First-principles data

formula & symmetry & theory & maximum refractive index over all polarization directions at a wavelength of 450 nm \\
\hline
BaSrMgWO6 & F-43m, cubic & r2SCAN with the gap of HSE06, with independent particles & 2.17 \\